DFT results

Formula & Space group & Theory & Result \\
\hline
Zr6Rh5Ir & Immm & r2SCAN & average volume of zirconium atoms by Bader partitioning 13.4 Å^3; average volume of rhodium atoms by Bader partitioning 21.5 Å^3; average volume of iridium atoms by Bader partitioning 24.7 Å^3 \\
YInPo2 & R-3m & r2SCAN+rVV10 & average volume of yttrium atoms by Bader partitioning 17.6 Å^3; average volume of indium atoms by Bader partitioning 30.4 Å^3; average volume of polonium atoms by Bader partitioning 46.7 Å^3 \\
Zr6ZnIn & Pm-3 & r2SCAN & average volume of zirconium atoms by Bader partitioning 20.0 Å^3; average volume of zinc atoms by Bader partitioning 24.2 Å^3; average volume of indium atoms by Bader partitioning 28.5 Å^3 \\
Sr3Co2Sn7 & Cmmm & r2SCAN & average volume of strontium atoms by Bader partitioning 19.5 Å^3; average volume of cobalt atoms by Bader partitioning 17.6 Å^3; average volume of tin atoms by Bader partitioning 30.6 Å^3 \\
La3Sc2Mg3 & Immm & r2SCAN & average volume of lanthanum atoms by Bader partitioning 32.8 Å^3; average volume of scandium atoms by Bader partitioning 26.6 Å^3; average volume of magnesium atoms by Bader partitioning 28.3 Å^3 \\
C17H15BrO & C2 & r2SCAN+rVV10 & average volume of carbon atoms by Bader partitioning 10.2 Å^3; average volume of hydrogen atoms by Bader partitioning 6.6 Å^3; average volume of oxygen atoms by Bader partitioning 17.8 Å^3; average volume of bromine atoms by Bader partitioning 35.6 Å^3 \\
Cr2C & R-3m & r2SCAN & average volume of chromium atoms by Bader partitioning 11.3 Å^3; average volume of carbon atoms by Bader partitioning 10.3 Å^3 \\
PtCu2Au & Pmmm & r2SCAN & average volume of platinum atoms by Bader partitioning 17.3 Å^3; average volume of copper atoms by Bader partitioning 10.5 Å^3; average volume of gold atoms by Bader partitioning 17.6 Å^3 \\
Ag2Au2Al & Cmc21 & r2SCAN & average volume of silver atoms by Bader partitioning 17.0 Å^3; average volume of gold atoms by Bader partitioning 22.4 Å^3; average volume of aluminum atoms by Bader partitioning 7.9 Å^3 \\
CsGaSiO4 & P63 & r2SCAN & average volume of cesium atoms by Bader partitioning 33.1 Å^3; average volume of gallium atoms by Bader partitioning 8.5 Å^3; average volume of silicon atoms by Bader partitioning 2.8 Å^3; average volume of oxygen atoms by Bader partitioning 17.2 Å^3 \\
LiCe2CuO2Te2 & P-4m2 & r2SCAN & average volume of lithium atoms by Bader partitioning 3.5 Å^3; average volume of cerium atoms by Bader partitioning 19.5 Å^3; average volume of copper atoms by Bader partitioning 17.0 Å^3; average volume of oxygen atoms by Bader partitioning 13.4 Å^3; average volume of tellurium atoms by Bader partitioning 38.6 Å^3 \\
CsSrLaBr6 & P-31c & r2SCAN+rVV10 & average volume of cesium atoms by Bader partitioning 40.8 Å^3; average volume of strontium atoms by Bader partitioning 19.6 Å^3; average volume of lanthanum atoms by Bader partitioning 21.9 Å^3; average volume of bromine atoms by Bader partitioning 46.1 Å^3 \\